| Crystal | Symmetry | Case | Theory | Surface energy [J/m^2] |
|---|---|---|---|---|
| K₄BaNb₅O₁₅ | C2/m | (100) facet | r²SCAN | 0.91 |
| BaAg2SiS4 | I222 | (011) surface | r²SCAN | 0.48 |
| Sc3Fe7B2 | R-3m | (10-11) surface | r²SCAN | 2.28 |
| In₂SnS | I-42d | (111) facet | r²SCAN | 0.48 |
| C14 TiZn₂ | - | (10-12) facet | GGA-PBEsol | 1.91 |
| P2Br4 | P-1 | (010) surface | r2SCAN+D4 | 0.08 |
| Mn₃Co | Cmcm | (021) facet | r²SCAN | 1.97 |
| HfCuGa | P63/mmc | (20-23) surface | r²SCAN | 1.89 |